First-principles data

Calculations on monoclinic SbNiO2F2 (C2/c) with PBE+U yield a cell volume per atom of 13.5 Å3/atom.
With PBEsol, we obtain for rhombohedral Co4GaGe3 (R3) ((11-20) plane strained biaxially by +2%) a cell volume per atom of 12.3 Å3/atom.